DFT results

formula, case, functional, remark, thermochemical threshold at 0 K [eV]
the gas-phase dissociative ionization e⁻ + Rh(Me-amd)(cod) → Rh(Me-amd) + cod⁺ + 2 e⁻, "Me-amd: N,N'-dimethylacetamidinato, cod: 1,5-cyclooctadiene", r2SCAN-D4//ωB97X-D3(BJ), not checked against measurements; a ground state's spin is unsure, 12.39
electron-induced dipolar dissociation of gaseous NiBr2 into Br⁻ and NiBr⁺, -, ωB97M-V//ωB97X-D3(BJ), not checked against measurements; a ground state's spin is unsure, 8.79
the gas-phase dissociative ionization e⁻ + WO2(OH)2 → WO(OH)2⁺ + O + 2 e⁻, -, r2SCAN-D4//ωB97X-D3(BJ), not checked against measurements, 15.03
electron-impact polar dissociation of Pd(OAc) gas to OAc⁻ + Pd⁺, -, CCSD(T)//ωB97X-D3(BJ), not checked against measurements, 8.00
the gas-phase dissociative ionization e⁻ + MoHCl2 → MoHCl + Cl⁺ + 2 e⁻, -, ωB97M-V//ωB97X-D3(BJ), not checked against measurements, 16.92
the gas-phase ion-pair formation e⁻ + AsH2(CF3) → AsH2⁺ + CF3⁻ + e⁻, -, r2SCAN-D4//ωB97X-D3(BJ), not checked against measurements, 10.69
gas-phase negative ion formation via e⁻ + WF2Cl4 → WF2Cl3 + Cl⁻, -, PBE0-D3(BJ)//ωB97X-D3(BJ), not checked against measurements, -1.07
electron attachment to an isolated Ir(O2CH)2 molecule with dissociation into neutral Ir(O2CH) and the O2CH⁻ anion, -, B2GP-PLYP-D3(BJ)//ωB97X-D3(BJ), not checked against measurements; a ground state's spin is unsure, 1.58
electron-induced dipolar dissociation of gaseous WCl4Br into Br⁻ and WCl4⁺, -, r2SCAN-D4//ωB97X-D3(BJ), not checked against measurements, 6.95
gas-phase dissociative ionization e⁻ + Zr(MeCp)Me(OMe) → ZrMe(OMe)⁺ + MeCp + 2 e⁻, -, PBE0-D3(BJ)//ωB97X-D3(BJ), not checked against measurements, 10.39
gas-phase dissociative ionization e⁻ + ZnPh2 → ZnPh + Ph⁺ + 2 e⁻, -, B2GP-PLYP-D3(BJ)//ωB97X-D3(BJ), not checked against measurements, 11.77
gas-phase dissociative electron attachment e⁻ + pyridazine → C4H3N2 (SMILES [c]1ccnnc1) + H⁻, -, r2SCAN-D4//ωB97X-D3(BJ), not checked against measurements, 3.78
gas-phase dissociative electron attachment e⁻ + Zr(iPr)Cl3 → ZrCl3⁻ + iPr, -, PBE0-D3(BJ)//ωB97X-D3(BJ), not checked against measurements; a ground state's spin is unsure, 1.31
gas-phase dissociative ionization e⁻ + ZnEt2(py) → ZnEt(py)⁺ + C2H5 + 2 e⁻, py: pyridine, B2GP-PLYP-D3(BJ)//ωB97X-D3(BJ), not checked against measurements, 7.29
gas-phase dissociative ionization e⁻ + Ta(SiMe3)Cl4 → Ta(SiMe3)Cl3 + Cl⁺ + 2 e⁻, -, PBE0-D3(BJ)//ωB97X-D3(BJ), not checked against measurements, 16.89
the gas-phase dissociative electron attachment e⁻ + MgH(NMe2) → Mg(NMe2) + H⁻, -, CCSD(T)//ωB97X-D3(BJ), not checked against measurements, 2.25
electron ionization of gaseous Mo(CO)5(N2) with neutral loss of Mo(CO)4(N2) to leave CO⁺ and 2 free electrons, -, r2SCAN-D4//ωB97X-D3(BJ), not checked against measurements, 15.54
the gas-phase dissociative ionization e⁻ + InF2I → InFI + F⁺ + 2 e⁻, -, ωB97M-V//ωB97X-D3(BJ), not checked against measurements, 21.85
gas-phase ion-pair formation e⁻ + CH2CHO → CH2=C=O⁺ + H⁻ + e⁻, parent molecule: vinoxy radical, CCSD(T)//ωB97X-D3(BJ), not checked against measurements, 10.35
gas-phase dissociative ionization e⁻ + GaHMeCl → GaMeCl⁺ + H + 2 e⁻, -, ωB97M-V//ωB97X-D3(BJ), not checked against measurements, 10.27
gas-phase dissociative ionization e⁻ + SiMe(OEt)2 → Si(OEt)2⁺ + CH3 + 2 e⁻, -, CCSD(T)//ωB97X-D3(BJ), not checked against measurements, 10.06
gas-phase ion-pair formation e⁻ + 1-C4H8 → CH2CHCH2CH2⁺ (rearranged) + H⁻ + e⁻, parent molecule: 1-butene, PBE0-D3(BJ)//ωB97X-D3(BJ), not checked against measurements, 10.21
gas-phase dissociative electron attachment e⁻ + AlMe2(vinyl) → AlMe(vinyl) + CH3⁻, -, PBE0-D3(BJ)//ωB97X-D3(BJ), not checked against measurements, 3.48
the gas-phase dissociative ionization e⁻ + SiEt4 → SiEt3 + C2H5⁺ + 2 e⁻, -, PBE0-D3(BJ)//ωB97X-D3(BJ), not checked against measurements, 11.75